Crystal & System & Functional & Remark & Work function of the uncoated surface [eV] \\
\hline
bare Pt(111) & ordered monolayer of the thiol C12H23F3S (R-SH → RS* + ½ H2, R = 12,12,12-trifluorododecyl), 5 molecules per nm², 1 per cell & optB88-vdW on rev-vdW-DF2 geometries & not checked against measurements; noisy by about 0.05 eV & 5.99 \\
bare (111)-oriented aluminum surface & ordered monolayer of the thiol C8H18S (R-SH → RS* + ½ H2, R = octyl), 3.63 molecules per nm², 1 per cell & rev-vdW-DF2 & not checked against measurements & 4.25 \\
bare (111)-oriented iridium surface & ordered monolayer of the alkyne C8H6 (R-C≡CH → RCC* + ½ H2, R = phenyl), 5.24 molecules per nm², 2 per cell & r2SCAN+rVV10 on rev-vdW-DF2 geometries & not checked against measurements & 5.63 \\
unfunctionalized RuO$_{2}$(110) & ordered monolayer of the sulfonic acid C8H18O3S (R-SO3H → RSO3* + H*, R = octyl, H* on a surface anion), 2.55 molecules per nm², 1 per cell & BEEF-vdW on rev-vdW-DF2 geometries & not checked against measurements; r2SCAN+rVV10's magnetism here may be an artefact & 5.78 \\